Computed values

rhombohedral CoLaO₃ was studied in DFT (LDA), where its density of states N(E) averaged over approximately E_F ± 0.4 eV equals 0.647 states/eV per atom.
Within DFT-PBE, the (110) surface of TiMoN (space group I41md) (5.9 Å film) is found to have a density of states N(E) averaged over approximately E_F ± 0.2 eV of 0.957 states/eV per atom.
Within GW (G0W0 from PBE), α-quartz SiO₂ (space group P3₂21) is found to have a computed energy band gap of 8.83 eV. In the lab, it shows a band gap of 9.0 eV (quartz, approximate).
Within DFT-PBE, the (010) surface of W2Mo (space group Cmmm) (4.8 Å film) is found to have a surface formation energy of 3.80 J m⁻².
Neutral Hf_Zr in ZrHfS₂Te₂ (space group P3m1) (pure-element reservoirs, 24-atom supercell) was studied in optB88-vdW (remark: doubtful: it includes the strain energy of another functional's geometry), where its formation energy E_f equals 0.05 eV.
SiGe₃ (space group P4̄m2) was studied in DFT-r2SCAN, where its theoretical density equals 4.635 g/cm3, its avg. NN distance r_NN equals 2.419 Å, its mean interatomic distance between silicon and its 4 nearest neighbouring atoms equals 2.409 Å and its mean interatomic distance between germanium and its 4 nearest neighbouring atoms equals 2.434 Å.
W2MoSi6 (space group C222) was studied in HSEsol, where its computed energy band gap equals 0.35 eV.
B_P in a sheet of Ti₂Te₂P (dopant: B, 14.3%) was studied in DFT-r2SCAN, where its density of states N(E) averaged over approximately E_F ± 0.4 eV equals 0.413 states/eV per atom.